DFT results

Within r2SCAN, a (310) slab of cubic Th₃Pd₃Sb₄ [I4̄3d, #220] (remark: may be polar) is found to have an E_surf of 1.3 J m⁻².

Within r2SCAN, the (10-11) surface of Ag3Ga4O8 [R-3m] is found to have an E_surf of 0.8 J m⁻².

Within r2SCAN, a (311̄) slab of monoclinic Mo₃NiPt₂ [P2₁/m, #11] (spin-paired calculation) is found to have an E_surf of 2.7 J m⁻².

Within r2SCAN, a (101̄2) slab of hexagonal HfZr₂ [P6/mmm, #191] is found to have an E_surf of 2.1 J m⁻².

A (114) slab of orthorhombic La₂CuN₃ [Immm, #71] was studied in r2SCAN+rVV10, where its E_surf equals 1.1 J m⁻².

A (010) slab of monoclinic Cu₃Ge₂Nb₂O₁₂ [C2/m, #12] was studied in r2SCAN+U (remark: may be polar), where its E_surf equals 1.3 J m⁻².

A (111) slab of monoclinic Rb₂Ta₂MoTeO₁₂ [C2, #5] was studied in r2SCAN, where its E_surf equals 0.9 J m⁻².

Within r2SCAN, a (100) slab of tetragonal AgCu₂VTe₄ [P4̄2m, #111] is found to have an E_surf of 0.4 J m⁻².

Within r2SCAN, the (021) surface of Ba3Sr9Bi4I4Br8 [C2] is found to have an E_surf of 0.2 J m⁻².

Within r2SCAN, a (102) slab of orthorhombic ZrAs₂ [Pnma, #62] is found to have an E_surf of 1.1 J m⁻².

A (103̄) slab of monoclinic (CO₂)₂(SO₃) [C2, #5] was studied in r2SCAN+rVV10, where its E_surf equals 0.1 J m⁻².

Within r2SCAN+rVV10, a (103̄) slab of monoclinic Mg₂Cd₅Zn₂S₉ [C2, #5] is found to have an E_surf of 0.6 J m⁻².

A (101̄1) slab of rhombohedral TlBO₂ [R3̄c, #167] was studied in r2SCAN+rVV10, where its E_surf equals 0.2 J m⁻².

A (021) slab of orthorhombic Sr₂Ag₅Sn₃ [Ibam, #72] was studied in r2SCAN, where its E_surf equals 0.8 J m⁻².

A (001) slab of monoclinic GaSi₃C₃N [Pm, #6] was studied in r2SCAN (remark: may be polar), where its E_surf equals 2.5 J m⁻².

Within r2SCAN+rVV10, the (190) surface of Rh3SbTe2 [Cmcm] (remark: perhaps lowered by a distortion) is found to have an E_surf of 0.9 J m⁻².

Within r2SCAN, a (010) slab of orthorhombic V₄Mo₃Tc [Pmmm, #47] is found to have an E_surf of 3.0 J m⁻².

A (112) slab of tetragonal CaAu₃Ga₄ [P4/mmm, #123] was studied in r2SCAN+rVV10, where its E_surf equals 1.0 J m⁻².

Within r2SCAN, a (110) slab of monoclinic Ag₄PbHgZn₄(AsO₄)₆ [C2, #5] (remark: may be polar) is found to have an E_surf of 0.6 J m⁻².

Within r2SCAN, a (041) slab of orthorhombic VW [Cmmm, #65] is found to have an E_surf of 3.5 J m⁻².

A (010) slab of triclinic Li₄CaMg₂Si₂N₆ [P1̄, #2] was studied in r2SCAN, where its E_surf equals 1.3 J m⁻².

Within r2SCAN, a (100) slab of tetragonal SrCa₁₂Bi₄Se₂Br₁₀ [I4/mmm, #139] is found to have an E_surf of 0.3 J m⁻².

A (011̄1) slab of rhombohedral LiMg₄SbTe₃ [R3m, #160] was studied in r2SCAN+rVV10, where its E_surf equals 0.6 J m⁻².

A (0001) slab of rhombohedral Ta₄GeC₃ [R3̄m, #166] was studied in r2SCAN, where its E_surf equals 2.1 J m⁻².